First-principles data

- freestanding (111)-oriented brookite (Pbca) TiO2 film 4 cation layers thick, indices based on a 9.2 × 5.4 × 5.1 Å unit cell, bare surfaces: r2SCAN+rVV10 (remark: not checked against measurements) surface stress along the cell's 7.47 Å edge (positive if tensile) 0.75 N/m, surface stress perpendicular to the cell's 7.47 Å edge (positive if tensile) -0.31 N/m, magnitude of the shear surface stress along the cell's 7.47 Å edge 0.23 N/m